The band of the antisymmetric deformation of CH3 bonded to C (mixed with the scissor of CH2 bonded to two C; 3 modes per cell) at the reacting site after the step N-H* + Si(nPr)(OMe)3 → N-Si(nPr)(OMe)2* + MeOH on β-Si3N4(0001) with 6.0 NH2 and 6.0 NH per nm² (1.5 nm² cell) was studied in rev-vdW-DF2 (remark: not checked against measurements; the product may have lower forms), where its infrared intensity (per cell, field normal to the surface) equals 4.7 km/mol.

Within PBEsol, the band of the C-N stretch of N bonded to C and Mo (mixed with the rock of CH3 bonded to C; skeletal bend at C bonded to three C and N; the lower in wavenumber of 2 such; one mode per cell) at the reacting site after the step O-H* + Mo(NtBu)2(NMe2)2 → O-Mo(NtBu)2(NMe2)* + HNMe2 on α-cristobalite SiO₂(101) surface with 4.9 single silanol groups per nm² (cell covering 1.6 square nanometres) (remark: not checked against measurements; the product may have lower forms) is found to have an infrared intensity (per cell, field normal to the surface) of 0.1 km/mol.